{"formula": "alpha-cristobalite SiO2 (101) surface, single silanol coverage 4.9 /nm²", "case": "reaction O-H* + Ta(NMe2)5 → O-Ta(NMe2)4* + HNMe2 (first ligand exchange), A = 1.63 nm² per surface cell", "xc": "HSE06-D3(BJ)//r2SCAN+rVV10", "remark": "r2SCAN+rVV10 missed its lab check on barriers; a lower path may exist; the saddle may be that of another motion", "activation barrier (from an intermediate) [eV]": 0.21, "transition-state energy (relative to the separated reactants) [eV]": -0.85, "reverse barrier (from the adsorbed products) [eV]": 1.02, "overall barrier (largest rise from any state to a later one, desorption included) [eV]": 0.60}
{"formula": "otherwise Br-terminated Si(001)-(2×1)", "case": "reaction Si2H6(g) → Si2H5* + H* (dissociative adsorption) at the two atoms of one dimer (bare Si and bare Si), A = 2.36 nm² per surface cell", "xc": "RPBE//r2SCAN+rVV10", "remark": "r2SCAN+rVV10 missed its lab check on barriers", "activation barrier (from the adsorbed state) [eV]": 0.20, "transition-state energy (relative to the separated reactants) [eV]": 0.44, "reverse barrier [eV]": 1.86, "overall barrier (largest rise from any state to a later one) [eV]": 0.44}